Simulation summary

At the r2SCAN, at 300 K with vibrations level, Ca₂NiRh₄B₄ in Fmmm shows a r2SCAN volume at room temperature including vibrational effects of 13.17 Å3/atom. According to r2SCAN+rVV10, Ba3MgTl in Cmcm has a shear modulus G of 10 GPa and an elastic modulus (E) of 25 GPa. At the r²SCAN level, NaGaGe₂O₆ clinopyroxene shows a calculated band-gap energy of 3.66 eV. At the r2SCAN+rVV10 level, Sr2MgH6 in P-3 shows a calculated band-gap energy of 3.29 eV. According to r2SCAN+rVV10, olivine-type BeAl₂O₄ has a magnetic moment per atom of 0.00 Bohr magnetons per atom. According to r²SCAN, Sc₃O₃(BO₃) in Cm has a bulk modulus B of 144 GPa. According to r2SCAN+rVV10, CaV3O5 in Cmcm has a cell volume per atom of 10.3 Å3/atom. According to r²SCAN, TaV₅C₄ in C2/m has a bulk modulus B of 244 GPa. According to r2SCAN+rVV10, Ga₅Sb₃S₃ in Pmm2 has a bulk modulus B of 41 GPa. According to r2SCAN with the gap of HSE06, with independent particles, BiRuO₄ in C2/c (gap: HSE06, wavelength: 238, period: 96, width: 29, height: 144) has a n_film(238 nm) of 2.28 and an extinction coefficient κ of the film at a wavelength of 238 nm of 0.92. According to HSEsol, MgCd7Te8 in F-43m has a high-frequency relative permittivity of 6.87, a lowest optical phonon frequency at Γ of 30 cm-1 and a highest zone-centre vibrational frequency including the LO shift of 255 cm-1. At the r²SCAN level, Zn₄TeSe₃ in R3m shows a cell volume per atom of 24.1 Å3/atom.